Simulation summary

DFT (PBE) run on Na2CuInP2, (001) film, around 7 angstroms thick, outermost sodium swapped out for potassium finished: nearest-neighbor distance averaged over all atoms = 2.803 Å, z_max − z_min of the atomic positions = 5.838 Å, distance from a substituent to the closest unsubstituted atom of the slab = 3.219 Å
DFT (PBEsol) run on W5Ge4Si6 (P1), Sb substituting for Ge (site 4 of 4), 1 in 8 finished: N(E) within ~0.4 eV of EF = 0.197 states/eV per atom
DFT (PBEsol) run on Si4SnGe3 (P2_1/m, #11) finished: enthalpy of formation = 0.1 eV atom⁻¹
DFT (PBE) run on IrCo2Ni3Al6 (Fmmm, #69), Cu replacing Ni (8-fold site), site fraction 1/6 (remark: doubtful) finished: total magnetization of the cell = 1.56 μB, max. atomic spin moment ms = 0.403 μB
r2SCAN+D3(BJ) run on aluminum arsenide (AlAs), (110) film, around 14 Å in thickness finished: ionisation energy = 5.6 eV
PET-OMat-S (machine-learned potential) run on GaBN2 (P3m1, #156), neutral B-on-Ga antisite, 36-atom host supercell, chemical potentials taken from the elemental phases finished: E_f = -1.7 eV
DFT (PBEsol) run on Hf5NbC6 (C2/m, #12) finished: computed bandgap energy = 0.0 eV
PBE+D3 run on (11-20)-oriented Cd5SSe2Te2 surface (R3m, #160), d_slab = 6.7 Å finished: ionisation energy = 5.4 eV
DFT (PBE) run on lutetium pyrosilicate (Lu2Si2O7) (C2/m, #12), neutral native O interstitial, 33-atom host supercell, chemical potentials taken from the elemental phases finished: E_f = 1.7 eV
DFT (PBE) run on Bi2VAsO8 (C2, #5), neutral interstitial H atom, periodic cell with 24 atoms (remark: doubtful) finished: max. atomic spin moment ms = 0.915 μB
DFT (PBEsol) run on (010)-oriented PtNiGeSi surface (Pmc2_1, #26), d_slab = 17.7 Å finished: N(E) within ~0.2 eV of EF = 0.401 states/eV per atom
optB88-vdW run on BiSbSe2Te (R3m) finished: enthalpy of formation = -0.2 eV atom⁻¹
r2SCAN+D3(BJ) run on Sc4CN3 (Pm-3m, #221) finished: bulk modulus B = 203 GPa
r2SCAN meta-GGA run on In3GaN3As (P3m1, #156), neutral N vacancy (next to 4 In), periodic cell with 32 atoms finished: computed HOMO-LUMO gap = 0.000 eV
r2SCAN+D3(BJ) run on In2SbAs (P-4m2, #115), neutral In vacancy, 32-atom host supercell, chemical potentials taken from the elemental phases (remark: doubtful: it includes the strain energy of another functional's geometry) finished: E_f = 2.7 eV
DFT (PBE) run on Sn2SiGe3 (P3m1, #156), Al replacing Sn (site 2 of 2), site fraction 1/8 finished: N(E) within ~0.4 eV of EF = 0.138 states/eV per atom